r2SCAN meta-GGA predicts that Pd12Bi3Sb (P4/mmm) has a unscreened plasma energy of free electrons of 4.20 eV, a least unscreened plasma energy over polarisations of 3.96 eV, a lowest plasmon of 13.39 eV, a plasmonic quality −ε1/ε2 at 633 nm of 0.20, a sunlight absorbed by an opaque piece of 39 % and a daylight through a 10 nm film of 16 %.

r2SCAN meta-GGA gives In$_{2}$RhNiMg$_{2}$Li$_{2}$ (P-4m2, No. 115) a unscreened plasma energy of free electrons of 6.29 eV, a least unscreened plasma energy over polarisations of 6.04 eV, a lowest plasmon of 12.66 eV, a plasmonic quality −ε1/ε2 at 633 nm of 0.85, a sunlight absorbed by an opaque piece of 31 % and a daylight through a 10 nm film of 43 %.

r2SCAN meta-GGA predicts that IrCa$_{2}$Sr (Pnma, No. 62) has a unscreened plasma energy of free electrons of 2.36 eV, a least unscreened plasma energy over polarisations of 1.86 eV, a lowest plasmon of 7.31 eV, a plasmonic quality −ε1/ε2 at 633 nm of 0.22, a sunlight absorbed by an opaque piece of 48 % and a daylight through a 10 nm film of 36 %.

r2SCAN meta-GGA predicts that Sn$_{4}$Zn$_{3}$MgSr$_{2}$ (P-4m2, No. 115) has a unscreened plasma energy of free electrons of 4.48 eV, a least unscreened plasma energy over polarisations of 1.30 eV, a lowest plasmon of 12.05 eV, a sunlight absorbed by an opaque piece of 45 %, a daylight through a 10 nm film of 17 % and a width of hyperbolic range of 0.76 eV.

r2SCAN meta-GGA predicts that InRh$_{3}$Mg$_{2}$ (Cmmm, No. 65) has a unscreened plasma energy of free electrons of 5.88 eV, a least unscreened plasma energy over polarisations of 5.69 eV, a lowest plasmon of 15.21 eV, a plasmonic quality −ε1/ε2 at 633 nm of 0.25, a sunlight absorbed by an opaque piece of 38 % and a daylight through a 10 nm film of 30 %.

r2SCAN meta-GGA gives GaIn$_{3}$Pd$_{12}$ (P4/mmm, No. 123) a unscreened plasma energy of free electrons of 4.68 eV, a least unscreened plasma energy over polarisations of 4.26 eV, a plasmonic quality −ε1/ε2 at 633 nm of 0.38, a sunlight absorbed by an opaque piece of 37 %, a daylight through a 10 nm film of 19 % and a width of hyperbolic range of 0.00 eV.

r2SCAN meta-GGA predicts that GaSr (Cmcm, No. 63) has a unscreened plasma energy of free electrons of 2.96 eV, a least unscreened plasma energy over polarisations of 2.28 eV, a lowest plasmon of 10.64 eV, a sunlight absorbed by an opaque piece of 53 %, a daylight through a 10 nm film of 38 % and a width of hyperbolic range of 0.00 eV.

r2SCAN meta-GGA predicts that RhRuFeTi (F-43m, No. 216) has a unscreened plasma energy of free electrons of 3.50 eV, a lowest plasmon of 9.96 eV, a sunlight absorbed by an opaque piece of 41 %, a daylight through a 10 nm film of 12 % and a mean interband ε2 from 800 to 2500 nm of 36.

r2SCAN meta-GGA predicts that Ni$_{9}$Mn$_{2}$Sc (P4/mmm, No. 123) has a unscreened plasma energy of free electrons of 4.05 eV, a least unscreened plasma energy over polarisations of 3.57 eV, a lowest plasmon of 11.68 eV, a sunlight absorbed by an opaque piece of 39 %, a daylight through a 10 nm film of 14 % and a width of hyperbolic range of 0.00 eV.

r2SCAN meta-GGA predicts that Zn$_{5}$IrRh$_{2}$Mg$_{2}$ (P4/mbm, No. 127) has a unscreened plasma energy of free electrons of 4.14 eV, a least unscreened plasma energy over polarisations of 2.89 eV, a lowest plasmon of 14.96 eV, a sunlight absorbed by an opaque piece of 47 %, a daylight through a 10 nm film of 31 % and a width of hyperbolic range of 0.00 eV.

r2SCAN meta-GGA predicts that AuPtMgSc (F-43m, No. 216) has a unscreened plasma energy of free electrons of 7.10 eV, a lowest plasmon of 11.66 eV, a plasmonic quality −ε1/ε2 at 633 nm of 1.8, a sunlight absorbed by an opaque piece of 26 %, a daylight through a 10 nm film of 54 % and a mean interband ε2 from 800 to 2500 nm of 26.

r2SCAN meta-GGA gives CuYbGe (P6$_{3}$/mmc, No. 194) a unscreened plasma energy of free electrons of 3.15 eV, a least unscreened plasma energy over polarisations of 2.13 eV, a lowest plasmon of 15.38 eV, a plasmonic quality −ε1/ε2 at 633 nm of 0.63, a sunlight absorbed by an opaque piece of 40 % and a daylight through a 10 nm film of 33 %.